DFT results

We ran r²SCAN+rVV10 on La₂Sc₄Ge₃O₂(101) surface (I4/mmm, No. 139) (12.6 Å film) and found that its E_surf is 1.39 J/m^2. We ran PBEsol on CsZnCdBO₃Cl₂ (R3, No. 146) and found that its shear modulus (VRH average) is 10.33 GPa, its Hill-averaged Young's modulus is 27.78 GPa, its maximum phonon frequency at Γ (simulation cell) is 1234 cm-1, its excess enthalpy over a mechanical mixture of R32 CsZn₂BO₃Cl₂ and R32 CsCd₂BO₃Cl₂ is -1.155 meV atom⁻¹, its Voigt-Reuss-Hill Poisson ratio ν_VRH is 0.344 and its polycrystalline longitudinal sound velocity is 3.614 km/s. When the (11-20) surface of RbMgSbBr6 (P312) (7.1 Å film) is calculated with HSE06, the mean nearest-neighbor separation is 2.620 Å, the film thickness measured between the outermost atomic centers is 6.276 Å and the shortest nearest-neighbor distance is 2.420 Å. When Fe2Co3Ge (P-3m1) is calculated with PET-OMat-S (machine-learned potential) (remark: without LO-TO splitting), the ω_max(Γ) is 257 cm-1. When ScHf₃N₂ (P3̄m1, No. 164) is calculated with MS0, the near-Fermi-level density of states (DOS, window half-width ≈ 0.4 eV) is 0.671 states/eV per atom. We ran HISS on a (11-20) film of FrCrSe2 (about 8 Å thick (on the ordered crystal's own axes)) and found that its valence band maximum below the vacuum level is 4.02 eV. We ran vdW-DF-cx on Cd₃Se₂Te(010) surface (Cc, No. 9) (3.8 Å film) and found that its calculated electronic band gap is 1.67 eV. When a Mg_Mn center (site 2 of 2) in CaMn₂SnO₆ (R3, No. 146) (1 in 8) is calculated with r²SCAN+rVV10, the cell spin magnetic moment is 27 μB and the maximum atom-resolved spin moment is 4.053 μB. We ran PBEsol on the (100) surface of Ag2In3 (P4/mbm) (3.7 Å film) (remark: doubtful) and found that its near-Fermi-level density of states (DOS, window half-width ≈ 0.2 eV) is 0.428 states/eV per atom. We ran r2SCAN on In₃Bi₃Te₅Se (Cm, No. 8) (remark: doubtful) and found that its static k value is 76.4. We ran r2SCAN on a Nb_Hf center in HfZr₂MoN₄ (P3m1, No. 156) (1 in 4) and found that its near-Fermi-level density of states (DOS, window half-width ≈ 0.4 eV) is 0.460 states/eV per atom. When Ti₂IrGe₂(100) surface (P4/mnc, No. 128) (9.6 Å film) is calculated with HSE06 (remark: doubtful: it includes the strain energy of another functional's geometry), the E_surf is 1.58 J/m^2. When a Sb_As center in ordered AlP₀.₅As₀.₅ (R3̄m, No. 166) (25% Sb) is calculated with optB88-vdW, the near-Fermi-level density of states (DOS, window half-width ≈ 0.4 eV) is 0.291 states/eV per atom. We ran HISS on TaNi₂ (Fmmm, No. 69) and found that its calculated electronic band gap is 0.00 eV. We ran WC on Mo₂CoNi₃Si₆ (Pm, No. 6) (remark: doubtful: it includes the strain energy of another functional's geometry) and found that its formation energy per atom is -0.32 eV atom⁻¹. When the (11-20) surface of SrGa5 (P6/mmm) (11.4 Å film) is calculated with r²SCAN+SOC (remark: doubtful: it includes the strain energy of another functional's geometry), the E_surf is 0.66 J/m^2. We ran vdW-DF on a neutral Cᵢ center in LaAg₄Zn₈ (C2/m, No. 12) (26-atom cell) and found that its near-Fermi-level density of states (DOS, window half-width ≈ 0.4 eV) is 0.402 states/eV per atom. We ran r2SCAN on a Mg_Sc center in LaScP (I4/mmm, No. 139) (1 in 10) and found that its unit-cell edge length a is 4.244 Å, its lattice constant c is 15.72 Å, its mean dopant-site bond length (CN = 8) is 2.926 Å and its relative change in mean atomic volume is -0.333 %. When the (100) surface of MgHg2SSe2 (Cmc21) (12.7 Å film) is calculated with PBEsol, the calculated electronic band gap is 1.18 eV. We ran MS-B86bl on the (11-20) surface of GaSiO3 (P-31m) (9.4 Å film) (remark: doubtful: it includes the strain energy of another functional's geometry) and found that its E_surf is 1.00 J/m^2. When ZnAs₂ (Pna2₁, No. 33) is calculated with r2SCAN, the ρ is 5.109 g/cc, the mean nearest-neighbor separation is 2.420 Å, the unit-cell edge length a is 9.682 Å, the length of lattice vector b is 5.393 Å, the lattice constant c is 5.359 Å and the average distance from As to its 4 nearest neighbors is 2.448 Å. In experiments on ZnAs2 (monoclinic, P21/c), the density is 4.94 g/cm³. We ran PBEsol+DMFT on YRuSn2 (Cmcm) and found that its largest long-lived d-shell local moment in the paramagnetic state is 0.037 μB, its maximum instantaneous local moment of a d shell is 1.435 μB and its quasiparticle mass enhancement is 1.080. When a Hg_Cd center (site 2 of 5) in Cd₅ZnS₃Te₃ (Cm, No. 8) (1 in 15) is calculated with HSE06, the ΔE_sub is 0.97 eV. We ran PBEsol on ErAu₄ (I4/m, No. 87) and found that its near-Fermi-level density of states (DOS, window half-width ≈ 0.2 eV) is 1.643 states/eV per atom, its spin polarization ratio near the Fermi energy is -81.64 % and its maximum atom-resolved spin moment is 2.579 μB.